Calculations on a surface O atom (bonded to 2 Hf, and to Si of the adsorbate; 0.3 Å above the adsorbate-free surface's top heavy atom) beside reacted Si2Cl6 (split into Cl4Si2 (on O) and 2 × Cl (on Hf)) on clean (001)-oriented monoclinic HfO2 surface (coverage 0.95 per nm²) with r²SCAN on r²SCAN+rVV10 geometries (remark: the surface is metastable, as it has a lower form; other products may be lower) yield a Bader charge of O (ground state) of -1.50 e and a Bader charge of O (with the core hole, counting its charge) of -0.89 e.

With r²SCAN on r²SCAN+rVV10 geometries, we obtain for an O atom (in C2H6ClO3Si; bonded to O and C; accepting an H bond from O) of the adsorbed product of the step O-SiMe2Cl* + O3 → O-SiMeCl(OOOMe)* (earlier: SiMe2Cl2 binds at O-H and loses Cl as HCl) on α-cristobalite SiO2(101) surface with 4.9 single silanol groups per nm² (coverage 0.61 per nm²) (remark: the product may have lower forms) a Bader charge of O (ground state) of -0.57 e.

With r2SCAN, we obtain for substitutional Y on the Hf site adjacent to interstitial H in ordered Hf0.5Zr0.5O2 (Pc) (polar orthorhombic phase, Hf and Zr in alternate (001) planes, charge 0, atom: O with 1 Zr at 2.06 Å, 1 Hf at 2.09 Å and 1 Y at 2.15 Å, 2.1 Å from the defect) a Bader charge of O (ground state) of -1.34 e and a change in the Bader charge of O (from the perfect crystal) of -0.02 e.